DFT results

Q: What does scalar-relativistic CCSD(T) give for an isolated system of one neutral molybdenum atom and one neutral rhodium atom (lowest electronic state found, relative to the separate atoms) (remark: not checked against measurements; less sure, as one determinant describes the pair poorly)?
A: The energy relative to the separated atoms at R = 1 Å is 185.3 eV, the energy relative to the separated atoms at R = 1.8 Å is -0.726 eV and the energy relative to the separated atoms at R = 2 Å is -2.224 eV.

Task: estimate the RPBE//rev-vdW-DF2 result for SiH-covered Si-terminated PtSi(011) (cell axes b < a < c) (1.58 nm² cell) (remark: not checked against measurements).
Answer: average formation energy per adsorbed species at 0.6 per square nanometre, relative to SiH₄ and H₂ in the gas phase 0.08 eV, average formation energy per adsorbed species at 2.5 per square nanometre, relative to SiH₄ and H₂ in the gas phase -0.16 eV, average formation energy per adsorbed species at 5.1 per square nanometre, relative to SiH₄ and H₂ in the gas phase -0.13 eV, average formation energy per adsorbed species at 7.6 per square nanometre, relative to SiH₄ and H₂ in the gas phase -0.11 eV, average formation energy per adsorbed species at 10.1 per square nanometre, relative to SiH₄ and H₂ in the gas phase -0.08 eV and average formation energy per adsorbed species at 11.4 per square nanometre, relative to SiH₄ and H₂ in the gas phase 0.02 eV

Task: estimate the rev-vdW-DF2 result for the reaction Rh(Me-amd)(CO)2* + H* → Rh(CO)2* + HMe-amd* on Al/Rh-terminated RhAl(110) (HMe-amd: N,N'-dimethylacetamidine, Me-amd: N,N'-dimethylacetamidinate) (remark: this method missed its lab check; the saddle is only one stage's, and another may be higher; DFT didn't follow the whole path).
Answer: barrier height from the separately adsorbed reactants 1.17 eV

Q: What does r2SCAN-D4//ωB97X-D3(BJ) give for the gas-phase dissociative ionization e⁻ + Cu(acac)(OH2) → Cu(OH2)⁺ + acac + 2 e⁻ (acac: acetylacetonato) (remark: not checked against measurements)?
A: The 0 K thermochemical threshold energy is 10.52 eV.

Task: estimate the transition-state theory on optB88-vdW//r2SCAN+rVV10 result for the reaction C4H12NSi* + H2O → C4H13NOSi + H* at a full inhibitor layer of bis(dimethylamino)dimethylsilane (bound by SiMe2(NMe2)2 + H* → SiC4H12N* + C2H7N; 1.8 per nm²) on amorphous Al2O3 with 7.2 OH per nm² (1.11 nm² cell, gas at 10 Pa) (remark: r2SCAN+rVV10 missed its lab check on layers' densities and losses; a higher saddle may lie on the way; one patch of a glass that a learned potential made; the slab has a lower form; with estimated vibrations).
Answer: decadic logarithm of the rate coefficient in s⁻¹ for reaction out of the adsorbed state at 250 °C -4.3

Q: What does r2SCAN+rVV10 give for tricarbonyl(trimethylenemethane)ruthenium adsorbed on a full inhibitor layer of aniline (bound by aniline → C6H6N* + H*; 4.5 per nm²) on bare C54-phase TiSi₂(001) (1.57 nm² cell) (remark: the slab has a lower form)?
A: The closest approach of the molecule's C to any inhibitor H atom is 2.58 angstrom, the z(Ru, precursor) − z(top heavy atom, undisturbed layer) is 3.6 angstrom and the Bader net charge of the adsorbate is 0.00 e.

Task: estimate the LAK on r2SCAN geometries result for an O atom (bonded to 1 In and 2 Ga at 1.82 to 2.23 Å) in amorphous 1:3:2 indium-gallium-zinc oxide (defect-free, quenched sample 2) (remark: such values missed their lab check; a learned potential made the glass).
Answer: electric quadrupole coupling constant C_Q of the O-17 nucleus 5.62 MHz

Task: estimate the r2SCAN+rVV10 + harmonic transition-state theory on rescaled rev-vdW-DF2 geometries and vibrations result for inward diffusion of H at the Rh(111) surface (1.8 H atoms/nm², from its most stable site on the surface to that up to 2.15 Å deep, no tunneling) (remark: the slab may have a lower magnetic state).
Answer: lg(k/s⁻¹) at 200 °C 4.1, lg(k/s⁻¹) at 300 °C 5.7 and lg(k/s⁻¹) at 400 °C 6.8

Q: What does r2SCAN+rVV10//rev-vdW-DF2 give for the sublimation 1/2 Ga2(hmds)2(Me)2(NH2)2(s) → GaC7H23N2Si2(g) (molecular crystal, space group P21/c, 2 formula units per primitive cell) (remark: the same calculation in rev-vdW-DF2 missed its lab check on differences between like compounds)?
A: The energy of sublimation in the static-lattice approximation is 176.5 kJ/mol and the ΔH_subl at 298 K (est., static energy less 2RT) is 171.6 kJ/mol.

Q: What does r2SCAN ΔSCF give for an In atom (with a share of the trapped electrons; neighbours O at 2.12, 2.24, 2.31, 2.33 and 2.33 Å; nearest metal Zn at 2.84 Å; 2.01 Å from the defect) at an O vacancy (charge 0; the missing O was bonded to 3 In and 1 Zn; nearest metals In at 2.0 Å, In at 2.0 Å, In at 2.7 Å, Zn at 2.7 Å and Zn at 2.9 Å) in non-crystalline In-Zn oxide of metal composition In:Zn = 1:3 (remark: not checked against measurements; a learned potential made the glass; it may ionize in a larger cell)?
A: The In 3d core-level shift (CLS) from the mean In binding energy in the pristine film is -0.44 eV.

Q: What does RPBE//rev-vdW-DF2 give for *AlH₂F → *AlHF + *H over Ru(0001)?
A: The activation energy from the adsorbed reactant is 0.07 eV and the apparent activation energy relative to the gas-phase reactant is -2.86 eV.

Q: What does transition-state theory with Eckart tunneling on r2SCAN-D4//ωB97X-D3(BJ) give for the gas-phase ligand exchange GeCl4 + AlH3 → GeHCl3 + AlH2Cl (remark: not checked against measurements; part of the path wasn't followed, so the barrier may be higher; overstated, as the saddle lies below the reactants)?
A: The log10 rate constant (cm3 molecule-1 s-1, 100 °C, high-P limit) is -11.5, the log10 rate constant (cm3 molecule-1 s-1, 200 °C, high-P limit) is -11.8, the log10 rate constant (cm3 molecule-1 s-1, 300 °C, high-P limit) is -12.0 and the log10 rate constant (cm3 molecule-1 s-1, 400 °C, high-P limit) is -12.1.